| formula | symmetry | system | method | magnetization M [Bohr magnetons per atom] |
|---|---|---|---|---|
| Zr2VS4Te2 | Cm | +3% shear strain between [010] and [001] | rev-vdW-DF2 | 0.1 |